Simulation summary

r2SCAN+D3(BJ) gives PdNb2S4Se2 in C2/m a ρ of 5.304 g/cc, an average nearest-neighbor distance ⟨d<sub>NN</sub>⟩ of 2.425 angstrom, a cell parameter a of 12.14 angstrom, a unit-cell parameter b of 3.301 angstrom, a unit cell dimension c of 9.951 angstrom and a lattice angle β of the conventional cell of 114.8 deg.
DFT (r2SCAN) gives InAl2P3 in Immm a ρ of 4.093 g/cc, an average nearest-neighbor distance ⟨d<sub>NN</sub>⟩ of 2.533 angstrom, a cell parameter a of 3.659 angstrom, a unit-cell parameter b of 5.216 angstrom, a unit cell dimension c of 11.13 angstrom and a mean In-site bond distance (CN = 6) of 2.688 angstrom.
DFT (r2SCAN) predicts that Ta<sub>3</sub>RuV<sub>2</sub>N<sub>6</sub> (tantalum ruthenium vanadium nitride) in P-6 has a ρ of 10.88 g/cc, an average nearest-neighbor distance ⟨d<sub>NN</sub>⟩ of 2.042 angstrom, a cell parameter a of 5.110 angstrom, a unit cell dimension c of 5.600 angstrom and a mean Ru-site bond distance (CN = 6) of 2.145 angstrom.
DFT (r2SCAN) predicts that RhB in P-6m2 (remark: doubtful: two programs disagree under PBEsol) has a ρ of 9.099 g/cc.
DFT (r2SCAN) gives MgGe2Zn2O5 in R3m a ρ of 4.567 g/cc, an average nearest-neighbor distance ⟨d<sub>NN</sub>⟩ of 1.983 angstrom, a cell parameter a of 3.232 angstrom, a unit cell dimension c of 45.87 angstrom and a mean Ge-site bond distance (CN = 4) of 2.285 angstrom.
DFT (r2SCAN) predicts that Fe2Mn5CoAl4 in I4mm has a ρ of 5.813 g/cc, an average nearest-neighbor distance ⟨d<sub>NN</sub>⟩ of 2.541 angstrom, a cell parameter a of 4.204 angstrom, a unit cell dimension c of 17.88 angstrom, a mean separation ⟨d⟩ between cobalt and its 8 closest neighbors of 2.511 angstrom and a mean separation ⟨d⟩ between manganese and its 8 closest neighbors of 2.592 angstrom.
DFT (r2SCAN) predicts that Li<sub>5</sub>NaTePo<sub>2</sub> in Imm2 has a ρ of 4.268 g/cc, an average nearest-neighbor distance ⟨d<sub>NN</sub>⟩ of 2.864 angstrom, a cell parameter a of 4.797 angstrom, a unit-cell parameter b of 14.41 angstrom, a unit cell dimension c of 6.792 angstrom and a mean separation ⟨d⟩ between sodium and its 4 closest neighbors of 3.031 angstrom.
hybrid DFT (HSE06) gives intermetallic ZrTi<sub>3</sub>Ag<sub>4</sub>In<sub>4</sub> in P-43m a ρ of 7.338 g/cc, an average nearest-neighbor distance ⟨d<sub>NN</sub>⟩ of 2.731 angstrom, a cell parameter a of 6.339 angstrom, a mean separation ⟨d⟩ between zirconium and its 4 closest neighbors of 2.787 angstrom and a mean separation ⟨d⟩ between titanium and its 4 closest neighbors of 2.731 angstrom.
DFT (r2SCAN) predicts that Hg<sub>6</sub>CdSe<sub>5</sub>Te<sub>2</sub> in R3m has a ρ of 7.489 g/cc, an average nearest-neighbor distance ⟨d<sub>NN</sub>⟩ of 2.704 angstrom, a cell parameter a of 4.451 angstrom, a unit cell dimension c of 76.23 angstrom and a mean Cd-site bond distance (CN = 4) of 2.754 angstrom.
DFT (r2SCAN) gives intermetallic PdRh<sub>2</sub>Pt in I-4m2 a ρ of 14.65 g/cc, an average nearest-neighbor distance ⟨d<sub>NN</sub>⟩ of 2.729 angstrom, a cell parameter a of 3.860 angstrom, a unit cell dimension c of 7.723 angstrom and a mean Pd-site bond distance (CN = 12) of 2.730 angstrom.
DFT (r2SCAN) gives intermetallic Mg<sub>7</sub>In in P-6m2 a ρ of 2.632 g/cc and an average nearest-neighbor distance ⟨d<sub>NN</sub>⟩ of 3.139 angstrom.
hybrid DFT (HSE06) predicts that SrBaGe<sub>2</sub>O<sub>6</sub> in Fm-3m has a ρ of 6.776 g/cc, an average nearest-neighbor distance ⟨d<sub>NN</sub>⟩ of 2.085 angstrom, a cell parameter a of 7.703 angstrom and a mean Ge-site bond distance (CN = 6) of 1.926 angstrom.
DFT (r2SCAN) predicts that CdKSbBr<sub>3</sub>Cl<sub>3</sub> in P1 has a ρ of 3.443 g/cc, an average nearest-neighbor distance ⟨d<sub>NN</sub>⟩ of 2.748 angstrom, a cell parameter a of 6.956 angstrom, a unit-cell parameter b of 7.021 angstrom, a unit cell dimension c of 7.044 angstrom and a mean separation ⟨d⟩ between chlorine and its 2 closest neighbors of 2.665 angstrom.
DFT (r2SCAN) predicts that Ag<sub>6</sub>P<sub>2</sub>O<sub>6</sub>SeS in R3 has a ρ of 5.623 g/cc, an average nearest-neighbor distance ⟨d<sub>NN</sub>⟩ of 1.900 angstrom, a cell parameter a of 8.720 angstrom, a unit cell dimension c of 12.32 angstrom and an average distance from the P site to its first coordination shell of 2.238 angstrom.
DFT (r2SCAN) predicts that Cd<sub>4</sub>BeSe<sub>3</sub>Te<sub>2</sub> in Imm2 has a ρ of 5.507 g/cc, an average nearest-neighbor distance ⟨d<sub>NN</sub>⟩ of 2.615 angstrom, a cell parameter a of 4.275 angstrom, a unit-cell parameter b of 4.309 angstrom, a unit cell dimension c of 31.13 angstrom and a mean Cd-site bond distance (CN = 4) of 2.708 angstrom.
DFT (r2SCAN) predicts that intermetallic CaMg<sub>2</sub>Cd<sub>3</sub> in P4/mmm has a ρ of 5.118 g/cc, an average nearest-neighbor distance ⟨d<sub>NN</sub>⟩ of 3.058 angstrom, a cell parameter a of 3.550 angstrom, a unit cell dimension c of 10.96 angstrom and an average distance from the Cd site to its first coordination shell of 3.266 angstrom.